DFT results

[DFT (r2SCAN)] CaCl2-type platinum dioxide, temperature: 600, doping: 21: two-signed Seebeck coefficient at 600 K = 85 μV K⁻¹
[DFT (r2SCAN)] NiHfS2 (space group P63mc), temperature: 600, doping: 21: two-signed Seebeck coefficient at 600 K = 0 μV K⁻¹
[DFT (r2SCAN)] Sn₂BaAs₂ (space group R3̄m, rhombohedral), temperature: 600, doping: 20: two-signed Seebeck coefficient at 600 K = 20 μV K⁻¹, ratio of best-axis to polycrystalline power factor (n-type) = 1.09
[Boltzmann transport in two models of scattering (r2SCAN's bands fitted to HSE06's, with spin-orbit coupling)] ordered BiI₀.₅Br₀.₅ (space group C2/m, monoclinic), temperature: 600, bands: hse06, doping: 20: two-signed Seebeck coefficient at 600 K = -4 μV K⁻¹